{"compound": "clean Mo(110)", "system": "GaCl3 adsorbed on a full inhibitor layer of aniline (bound by aniline → C6H6N* + ½ H2; 2.6 per nm²), less one molecule per cell,, 1.54 nm² cell", "method": "r²SCAN+rVV10", "remark": "not checked against measurements", "adsorption energy for molecular (undissociated) adsorption, negative if favourable [eV]": -1.78}
{"compound": "α-quartz SiO2", "system": "Mg–Sn complex (Mg_Si–Sn_Si), net spin 1 μB at charge +1 and 0 μB at charge 0", "method": "HISS", "remark": "it has rearranged away from the named sites; the same atoms are lower as another defect; the carrier changes its orbital on the way; from an extrapolated curve; such barriers missed their lab check, and real ones can be far lower", "classical hole capture barrier at charge 0 from the configuration coordinate diagram [eV]": 0.00}
{"compound": "gaseous SiMe3(NCO)⁻", "system": "doublet, anion of: (isocyanato)trimethylsilane", "method": "ωB97X-D3(BJ)", "remark": "the ion is at best metastable", "E_ZPE [eV]": 3.323}
{"compound": "Ar + Xe system (two neutral atoms in free space)", "system": "lowest electronic state found, relative to the separate atoms", "method": "scalar-relativistic PBE0", "remark": "the same calculation in r2SCAN missed its lab check on noble gases' repulsion below 80 eV", "interaction energy at a separation of 0.6 Å [eV]": 1006.0, "interaction energy at a separation of 0.7 Å [eV]": 611.1, "interaction energy at a separation of 0.8 Å [eV]": 398.0, "interaction energy at a separation of 0.9 Å [eV]": 270.5, "interaction energy at a separation of 1 Å [eV]": 189.2, "interaction energy at a separation of 1.1 Å [eV]": 133.9}
{"compound": "amorphous InGaZnO4 generated with a cooling rate of 3 K/ps", "system": "O atom (bonded to 2 In and 1 Ga; 3.21 Å from the defect) at an O vacancy (charge 0; the missing O was bonded to 1 In and 2 Ga; nearest metals Ga at 1.5 Å, Ga at 1.7 Å, In at 2.4 Å, In at 3.2 Å and Ga at 3.6 Å)", "method": "HSE06 on r²SCAN geometries", "remark": "such values missed their lab check; a learned potential made the glass", "¹⁷O quadrupolar coupling constant C_Q [MHz]": 5.99}
{"compound": "EtCp/CoSi(100) (Co/Si-terminated)", "system": "1.56 nm² cell", "method": "rev-vdW-DF2", "remark": "not checked against measurements", "average formation energy per adsorbate at a coverage of 0.6 nm⁻², relative to gas-phase CH4 and H2 [eV]": 5.59, "average formation energy per adsorbate at a coverage of 1.3 nm⁻², relative to gas-phase CH4 and H2 [eV]": 5.58, "average formation energy per adsorbate at a coverage of 1.9 nm⁻², relative to gas-phase CH4 and H2 [eV]": 5.66, "average formation energy per adsorbate at a coverage of 2.6 nm⁻², relative to gas-phase CH4 and H2 [eV]": 5.75, "average formation energy per adsorbate at a coverage of 3.8 nm⁻², relative to gas-phase CH4 and H2 [eV]": 6.37}
{"compound": "CNC(CH3)NC adsorbed on the Ni (111) facet", "method": "RPBE//rev-vdW-DF2", "remark": "the same calculation in rev-vdW-DF2 missed its lab check", "formation energy referenced to gas-phase CH4, NH3 and H2 [eV]": 6.60}
{"compound": "gas-phase ion-pair formation e⁻ + BHMe → BH⁻ + CH3⁺ + e⁻", "method": "B2GP-PLYP-D3(BJ)//ωB97X-D3(BJ)", "remark": "not checked against measurements", "thermochemical reaction threshold ΔE(0 K) [eV]": 13.27}
{"compound": "amorphous Ga-Zn mixed oxide with a molar Ga-to-Zn ratio of 2:1", "system": "O atom (bonded to 2 Ga and 2 Zn; to 2 Ga and 1 Zn without the defect; 3.68 Å from the defect) at interstitial H (charge +1; as a hydroxyl; nearest metals Ga at 2.4 Å, Ga at 2.5 Å, Zn at 2.8 Å, Zn at 2.9 Å and Zn at 3.3 Å)", "method": "r2SCAN", "remark": "not checked against measurements; a learned potential made the glass; includes a lasting rearrangement of the glass; without the cell's charged background, about 0.2 eV higher per unit of positive charge; with the core hole its sign may differ", "initial-state O 1s core-level shift (CLS) from the mean O binding energy in the defect-free film [eV]": 0.17, "initial-state chemical shift of the O 1s XPS binding energy from the same atom's defect-free value [eV]": 0.74}
{"compound": "β-Si3N4(0001) with NH2 and NH coverages of 6.0 and 6.0 nm⁻²", "system": "band of the rock of NH2 bonded to Si (one mode per cell) at the reacting site after the step N-H* + SiMe2(NMe2)2 → N-SiMe(NMe2)2* + CH4, 1.5 nm² cell", "method": "r²SCAN+rVV10", "remark": "not checked against measurements; the product may have lower forms", "infrared intensity I_⊥ (per cell, field perpendicular to the surface plane) [km/mol]": 23}
{"compound": "clean TiC(100) surface with an adsorbed Ta_5 cluster", "method": "r²SCAN+rVV10", "remark": "this method missed its lab check; reactions weren't searched for, so a lower one may exist", "energy difference E(surface bonds broken) − E(lowest intact form) [eV]": -0.07}
{"compound": "Nb(110) with a terrace Cl coverage of 4.9 nm⁻²", "system": "etch step *NbOCl2 + *Cl → NbOCl3(g) (the Nb is an adatom, and takes Cl from the terrace), 1.23 nm² cell", "method": "transition-state theory on RPBE//r²SCAN+rVV10", "remark": "not checked against measurements; the initial surface has a lower form; the products lie above the transition state", "log10 of the rate constant for crossing the barrier (in s⁻¹) at 25 °C": 9.9, "log10 of the rate constant for crossing the barrier (in s⁻¹) at 250 °C": 11.0, "log10 of the rate constant for crossing the barrier (in s⁻¹) at 600 °C": 11.6}
{"compound": "protonolysis channel of the gas-phase TiCl4 + CH3CH(CH3)OH reaction leading to Ti(CH3CH(CH3)O)Cl3 + HCl", "method": "CCSD(T)//ωB97X-D3(BJ)", "remark": "the same calculation in ωB97M-V missed its lab check on transition metals' reaction enthalpies", "ΔH_r(T = 298 K) [kJ/mol]": -28.7}
{"compound": "B-Nb2O5", "system": "P at the O position, on the 4e site with 2 Nb neighbours at a mean 1.93 Å, in the growth that favours it most, with chemical potentials relative to the elements of -1 eV for P and -3.19 eV for O", "method": "r²SCAN with HSE06 band edges", "remark": "a lower state may be missing; not checked against measurements", "E_form at the VBM (q = +3) [eV]": -5.54, "E_form at the VBM (q = +1) [eV]": 1.28, "E_form at the VBM (q = 0) [eV]": 4.57, "E_form at the VBM (q = -1) [eV]": 7.56}
{"compound": "o-HfO2(100) surface (polar Pca21 phase)", "system": "polar axis c, bare, lowest termination found", "method": "r²SCAN+rVV10", "remark": "not checked against measurements", "surface energy [J/m²]": 1.99}
{"compound": "clean Ru(0001)", "system": "reaction SiH3(NiPr2) → SiH3* + NiPr2* (SiH3(NiPr2) = (diisopropylamino)silane) at a full inhibitor layer of butanethiol (bound by BuSH → C4H9S* + ½ H2; 5.7 per nm²), less one molecule per cell,, 1.57 nm² cell", "method": "optB88-vdW//r²SCAN+rVV10", "remark": "not checked against measurements; from a constrained structure, not a true saddle; the inhibitors move aside, over an unknown barrier", "saddle-point energy relative to the isolated reactants [eV]": 2.32, "E_a from the adsorbed state [eV]": 3.08, "shift of the transition-state energy by the inhibitor, inhibited less uninhibited surface, each at its best site [eV]": 4.50}